DFT results

Compound; Symmetry; Functional; Absorption cross section per unit volume of a small sphere in water from 400 to 700 nm [μm²/μm³]; Absorption cross section per unit volume of a small sphere in water from 700 to 1350 nm [μm²/μm³]
Au2SbTe; R-3m; DFT-r2SCAN; 12; 2.0
tetragonal Mg2Pd5GeSi2; P4/mbm; DFT-r2SCAN; 25; 4.2
CuZnGa; F-43m; DFT-r2SCAN; 14; 1.1
hexagonal GdMgPd; P-62m; DFT-r2SCAN; 25; 5.5
rhombohedral Y2Zn2Te; R-3m; DFT-r2SCAN; 20; 9.5
cubic Ti3CuAl2C; Fd-3m; DFT-r2SCAN; 14; 4.4
Ag2Zn3Al3; C2/m; DFT-r2SCAN; 6.2; 2.1
Ca2Pd3Ga4; Fmmm; DFT-r2SCAN; 22; 3.7
hexagonal Pt2SnSb; P-6m2; DFT-r2SCAN; 19; 5.4
orthorhombic SrPtIn4; Pmma; DFT-r2SCAN; 12; 3.1
tetragonal Ba2In3Al4Sn; P-4m2; DFT-r2SCAN; 11; 4.3
tetragonal Ba2PdGa3Ge4; P-4m2; DFT-r2SCAN; 16; 4.9
tetragonal AcRuIrGe2; I-4m2; DFT-r2SCAN; 15; 7.3
hexagonal Sr2Au6Si3; P-62m; DFT-r2SCAN; 24; 5.2
tetragonal CaIr2AlSi; P4/nmm; DFT-r2SCAN; 17; 5.1
orthorhombic Ni5Ir; Cmmm; DFT-r2SCAN; 11; 3.0
hexagonal Laves phase TbOs2; -; DFT-r2SCAN; 11; 3.6
hexagonal ScRhAs; P-62m; DFT-r2SCAN; 11; 5.6
orthorhombic Ca8Rh3Pd2; Cmmm; DFT-r2SCAN; 31; 6.6
Y8GeTe4Se3; R-3m; r²SCAN+rVV10; 21; 14
orthorhombic LaIrAl; Pbcm; DFT-r2SCAN; 14; 4.5
tetragonal LaRu2As2; P4/nmm; DFT-r2SCAN; 17; 6.4
tetragonal Mg3Ni4Al; P4/mmm; DFT-r2SCAN; 23; 5.8
Y2Pt4GaGe3; P-4m2; DFT-r2SCAN; 22; 6.9
Sr2Au7Ga2; C2/m; DFT-r2SCAN; 28; 4.2
hexagonal ScFe6Ge6; P6/mmm; DFT-r2SCAN; 12; 4.5
Zr2Ni2Al; P4/mbm; DFT-r2SCAN; 13; 4.4
orthorhombic ZrPd5Au6; Cmmm; DFT-r2SCAN; 14; 4.7
tetragonal Zr2Rh2Cu2InAl; P-4m2; DFT-r2SCAN; 12; 6.8
hexagonal Yb5Pb3; P63/mcm; DFT-r2SCAN; 17; 5.2
hexagonal MnCuGa; P63/mmc; DFT-r2SCAN; 12; 5.4
Ti10NiSb5; I422; DFT-r2SCAN; 16; 6.2